Computed values

hybrid DFT (HSE06) predicts that a Hf3Au2CuAl3(10-10) slab in P-62m (film thickness 11.6 Å) has a DOS within ~0.2 eV of E_F of 0.454 states/eV per atom.
DFT (r2SCAN) gives the (110) surface of La4Sc in I4/mmm (7.7 Å film) a DOS within ~0.2 eV of E_F of 1.784 states/eV per atom.
DFT (r2SCAN) gives a Cu3Au-type VIr3(311) slab (film thickness 3.4 Å) a DOS within ~0.2 eV of E_F of 1.316 states/eV per atom.
r2SCAN+rVV10 predicts that a TiCrMnAl(110) slab in F-43m (film thickness 8.4 Å) (remark: doubtful) has a DOS within ~0.2 eV of E_F of 0.672 states/eV per atom, a spin polarisation of the electronic states near the Fermi level of -40.64 % and a maximum local spin moment of 3.573 μB.
DFT (r2SCAN) gives a CaRu2Ga3(110) slab in Cmcm (film thickness 6.0 Å) a DOS within ~0.2 eV of E_F of 0.633 states/eV per atom.
DFT (r2SCAN) gives a CaMgPt2Al2(10-10) slab in P-3m1 (film thickness 3.8 Å) a DOS within ~0.2 eV of E_F of 0.500 states/eV per atom.
DFT (r2SCAN) gives Hf2Al in I4/mcm a DOS within ~0.2 eV of E_F of 0.921 states/eV per atom.
r2SCAN+D3(BJ) predicts that a nanosheet of TaSnSSe3 in Pm (4L) has a DOS within ~0.2 eV of E_F of 0.388 states/eV per atom.
hybrid DFT (HSE06) predicts that a BaRh2Ge2(101) slab in I4/mmm (film thickness 11.8 Å) has a DOS within ~0.2 eV of E_F of 0.412 states/eV per atom.
hybrid DFT (HSE06) predicts that a TiIn2(100) slab in Cmmm (film thickness 4.2 Å) has a DOS within ~0.2 eV of E_F of 0.787 states/eV per atom.
DFT-PBEsol predicts that a LaTi2Rh2(100) slab in I4/mmm (film thickness 6.4 Å) has a DOS within ~0.2 eV of E_F of 1.407 states/eV per atom.
r2SCAN+SOC predicts that an Y2PdGe2(100) slab in P4/mbm (film thickness 13.5 Å) has a DOS within ~0.2 eV of E_F of 0.538 states/eV per atom.